First-principles data

[PBEsol+SOC] SnAg₄ (#12): N(E) within ~0.2 eV of EF = 0.275 states/eV per atom